Simulation summary

Q: What does DD-r²SCAN + one-dimensional multiphonon theory with HSE06 coupling give for a C_Si-Vac_Si pair in 4H-silicon carbide (on the hexagonal site of Si and the hexagonal site of Si, net spin 1 μB at charge +1 and 0 μB at charge 0) (remark: the same atoms are lower as another defect; may be a broken-symmetry spin state; the spin is unsure; near or past the s-wave limit, so it only shows fast capture; such values missed their lab check badly, and real capture can be far faster)?
A: The direct non-radiative multiphonon capture cross-section for holes at 300 K, defect initially in charge state 0 is 4.3e-14 cm².

Q: What does HISS + one-dimensional multiphonon theory with HSE06 coupling give for Mn on In's site in bixbyite In2O3 (Ia-3) (on the In site with 6 O neighbours at a mean 2.19 Å, net spin 3 μB at charge +1 and 4 μB at charge 0, in a metastable form at charge +1) (remark: the host also self-traps holes; such values missed their lab check badly, and real capture can be far faster)?
A: The direct non-radiative multiphonon capture cross-section for holes at 300 K, defect initially in charge state 0 is 8e-16 cm².

Q: What does HSE06 + one-dimensional multiphonon theory give for a Ge_Ga-Vac_Ga pair in wurtzite gallium nitride (P63mc) (net spin 3 μB at charge +1 and 2 μB at charge 0) (remark: the spin is unsure; from an extrapolated curve; such values missed their lab check badly, and real capture can be far faster)?
A: The direct non-radiative multiphonon capture cross-section for holes at 300 K, defect initially in charge state 0 is 1.2e-15 cm², the direct non-radiative multiphonon capture cross-section for holes at 150 K, defect initially in charge state 0 is 1.1e-15 cm², the direct non-radiative multiphonon capture cross-section for holes at 450 K, defect initially in charge state 0 is 1.3e-15 cm², the hole trapping coefficient at 300 K via direct multiphonon emission, trap charge state 0 prior to capture is 1.2e-08 cm³/s and the activation energy of the hole capture cross section near 300 K for charge state 0 is 0.01 eV.

Task: estimate the HISS + one-dimensional multiphonon theory with HSE06 coupling result for an Y_Hf-Vac_O pair in monoclinic hafnium oxide (P21/c) (on the O site with 3 Hf neighbours at a mean 2.08 Å, net spin 1 μB at charge 0 and 0 μB at charge -1) (remark: other routes probably dominate; depends on where the coupling is taken; such values missed their lab check badly, and real capture can be far faster).
Answer: σ_n(T = 300 K) for direct multiphonon capture of an electron at a defect of charge 0 9e-17 cm²

Q: What does HSE06 + one-dimensional multiphonon theory give for a W_Hf-H_i pair in HZO (Pc) (net spin 2 μB at charge -1 and 1 μB at charge -2, in a metastable form at charge -2) (remark: such values missed their lab check badly, and real capture can be far faster)?
A: The σ_n(T = 300 K) for direct multiphonon capture of an electron at a defect of charge -1 is 1.9e-16 cm², the σ_n(T = 150 K) for direct multiphonon capture of an electron at a defect of charge -1 is 5.8e-17 cm², the σ_n(T = 450 K) for direct multiphonon capture of an electron at a defect of charge -1 is 3e-16 cm², the electron capture coefficient C_n at 300 K by direct multiphonon capture, initial charge state -1 is 1.6e-09 cm³/s and the E_a of the electron capture cross section around 300 K, defect initially in charge state -1 is 0.03 eV.

Q: What does r²SCAN + one-dimensional multiphonon theory with HSE06 coupling give for the Os_Ga defect in β-gallium oxide (on the Ga site with 6 O neighbours at a mean 2.00 Å, net spin 3 μB at charge +2 and 2 μB at charge +1) (remark: the host also self-traps holes; the repulsion is overstated; such values missed their lab check badly, and real capture can be far faster)?
A: The direct non-radiative multiphonon capture cross-section for holes at 300 K, defect initially in charge state +1 is 6.6e-22 cm².

Q: What does DD-r²SCAN + one-dimensional multiphonon theory with HSE06 coupling give for an Au_Si-Ge_Si pair in diamond cubic silicon (net spin 3 μB at charge 0 and 2 μB at charge -1, in a metastable form at charge -1) (remark: the spin is unsure; the pair isn't bound at some charges; from an extrapolated curve; other routes probably dominate; such values missed their lab check badly, and real capture can be far faster)?
A: The σ_n(T = 300 K) for direct multiphonon capture of an electron at a defect of charge 0 is 1.3e-18 cm² and the direct non-radiative multiphonon capture cross-section for holes at 300 K, defect initially in charge state -1 is 1.7e-22 cm².

Q: What does r²SCAN + one-dimensional multiphonon theory with HSE06 coupling give for a F_O-Vac_O pair in corundum (alumina) (net spin 0 μB at charge +3 and 1 μB at charge +2, in a metastable form at charge +2) (remark: the pair isn't bound at some charges; the repulsion is overstated; such values missed their lab check badly, and real capture can be far faster)?
A: The direct non-radiative multiphonon capture cross-section for holes at 300 K, defect initially in charge state +2 is 2.8e-22 cm².

Q: What does HSE06 + one-dimensional multiphonon theory give for the Cr_Al defect in wurtzite aluminum nitride (P63mc) (net spin 4 μB at charge -1 and 5 μB at charge -2) (remark: such values missed their lab check badly, and real capture can be far faster)?
A: The σ_n(T = 300 K) for direct multiphonon capture of an electron at a defect of charge -1 is 5.4e-18 cm², the σ_n(T = 150 K) for direct multiphonon capture of an electron at a defect of charge -1 is 1.4e-18 cm², the σ_n(T = 450 K) for direct multiphonon capture of an electron at a defect of charge -1 is 9.2e-18 cm², the electron capture coefficient C_n at 300 K by direct multiphonon capture, initial charge state -1 is 1.1e-10 cm³/s and the E_a of the electron capture cross section around 300 K, defect initially in charge state -1 is 0.04 eV.